{"formula": "α-cristobalite SiO2(101) surface with 4.9 single silanol groups per nm²", "case": "band of the Si-O stretch of OH bonded to Si (mixed with the bend of OH bonded to Si; one mode per cell) at the reacting site after the step O-Hf(OMe)3* → O-HfH(OMe)2* + H2C=O (earlier: Hf(OMe)4 monomer binds at O-H and loses OMe as MeOH), cell area 1.6 nm²", "xc": "r2SCAN+rVV10", "remark": "not checked against measurements; the product may have lower forms", "infrared intensity (per cell, field normal to the surface) [km/mol]": 42}